The reaction N-SiH2I* + NH2 → N-SiH2(NH2)* + I (ligand's substitution by a radical; following N-H* + SiH2I2 → N-SiH2I* + HI; the grafted Si is bonded to one NH of the surface) on (0001) face of β-Si3N4 bearing 6.0 NH2 and 6.0 NH per 100 Å² (cell area 1.50 nm²) was studied in r2SCAN+rVV10, where its change in outward dipole moment per cell from the pre-reaction to the post-reaction surface (any gaseous product removed) equals 0.42 e Å.

The etch step (*Si)3Si• + NF3(g) → (*Si)3SiF + NF2(g) (the dangling bond taking F from NF3) on (111) surface of silicon with every outermost atom terminated by a single hydrogen atom (cell area 1.15 nm²) was studied in r2SCAN+rVV10, where its Δμz per cell (TS − initial surface, z pointing out of the surface) equals 0.01 e Å, its Hirshfeld charge on the reacting Si atom at the transition state equals 0.04 e, its Hirshfeld charge on the reacting N atom at the transition state equals 0.21 e, its Hirshfeld charge on the reacting F atom at the transition state equals -0.12 e and its change in outward dipole moment per cell after the reaction step and removal of any gaseous product, relative to the surface before the step equals -0.12 e Å.

Within r2SCAN+rVV10, the etch step (*O)HfF3 + HF(g) + H2O(g) → *OH + HfF4(g) + H2O(g) (HF breaking the last Hf-O back bond, with H2O as the proton's relay; once the site has reacted with 2 HF; Hf in place of the reacting Si atom; the site also has a dative bond to *OH) on α-cristobalite SiO2(101) with 4.9 single silanols per nm² (1.63 nm² cell) (remark: the reference surface relaxed to a lower form) is found to have a change in outward dipole moment per cell after the reaction step and removal of any gaseous product, relative to the surface before the step of 0.63 e Å.

Within r2SCAN+rVV10, the etch step (*Ge)(*GeH)(*Si)SiF + HF(g) → (*Ge)(*GeH)SiF2 + *SiH (HF breaking the Si-Si back bond) on Si0.5Ge0.5(100)-(2×1), with one H on each dimer atom (at the Si that starts bonded to F at 1.61, Si at 2.36, Ge at 2.40 and Ge at 2.46 Å, whose 2.36 Å bond breaks, 1.22 nm² cell) (remark: one random arrangement of the alloy) is found to have a Δμz per cell (TS − initial surface, z pointing out of the surface) of -0.10 e Å, a Hirshfeld charge on the reacting F atom at the transition state of -0.16 e, a Hirshfeld charge on the reacting H atom at the transition state of 0.02 e and a Δμz per cell (surface with adsorbed products − initial surface, z pointing out of the surface) of -0.09 e Å.

Within r2SCAN+rVV10, the etch step (*Ge)2(*GeH)GeH + H2O(g) + H2O(g) → (*Ge)2(*GeH)Ge(OH) + H2(g) + H2O(g) (H2O replacing H, with a second H2O as the proton's relay) on Ge(100)-(2×1), with one H on each dimer atom (1.28 nm² cell) is found to have a Δμz per cell (TS − initial surface, z pointing out of the surface) of 0.13 e Å, a Hirshfeld charge on the reacting Ge atom at the transition state of 0.17 e and a change in outward dipole moment per cell after the reaction step and removal of any gaseous product, relative to the surface before the step of -0.02 e Å.